{"formula": "Al3PSb2", "sg": "#44", "xc": "DFT-PBE", "ΔHf [eV per atom]": -0.29}
{"formula": "TiHfCN", "sg": "P4/mmm", "xc": "DFT-PBEsol", "ΔHf [eV per atom]": -1.45}
{"formula": "HfPd2Si2", "sg": "I4/mmm", "xc": "DFT-PBEsol", "ΔHf [eV per atom]": -0.77}
{"formula": "tetragonal platinum(II) sulfide", "xc": "SCAN", "ΔHf [eV per atom]": -0.59, "measured": "formation enthalpy -81.6 kJ/mol, or -0.423 eV/atom (cooperite)"}
{"formula": "YInN2", "sg": "#115", "xc": "PET-OMat-S+D3(BJ) (machine-learned potential)", "ΔHf [eV per atom]": -0.81}
{"formula": "δ-Al3Ni2", "xc": "SevenNet-l3i5 (machine-learned potential)", "ΔHf [eV per atom]": -0.65, "measured": "formation enthalpy -282.6 kJ/mol (δ)"}
{"formula": "LaNi2P2", "sg": "#139", "xc": "DFT-r2SCAN", "ΔHf [eV per atom]": -1.06}
{"formula": "LiCu2Zn", "sg": "Fm-3m", "xc": "DFT-PBEsol", "ΔHf [eV per atom]": -0.09}
{"formula": "CaAuSb", "sg": "F-43m", "xc": "DFT-PBEsol", "ΔHf [eV per atom]": -0.83}
{"formula": "Y4P3S", "sg": "#221", "xc": "DFT (LDA)", "ΔHf [eV per atom]": -1.93}
{"formula": "KLi3I4", "sg": "Pm-3m", "xc": "rSCAN", "remark": "doubtful: it includes the strain energy of another functional's geometry", "ΔHf [eV per atom]": -1.47}
{"formula": "CaGeN2", "sg": "#166", "xc": "PET-MAD-S 1.6 (machine-learned potential)", "ΔHf [eV per atom]": -0.34}
{"formula": "calcium chloride (CaCl2)", "sg": "#225", "xc": "DFT-PBEsol", "ΔHf [eV per atom]": -2.42, "measured": "CaCl2 (Pnnm): formation enthalpy -190 kcal/mol, or -2.746 eV/atom"}
{"formula": "SnCu2", "sg": "I4/mmm", "xc": "DFT-PBEsol", "ΔHf [eV per atom]": 0.06}
{"formula": "Sr2PdSe3", "sg": "#71", "xc": "DFT-r2SCAN", "ΔHf [eV per atom]": -1.58}
{"formula": "Tl2Bi2TeSe3", "sg": "#8", "xc": "DFT-PBE", "ΔHf [eV per atom]": -0.41}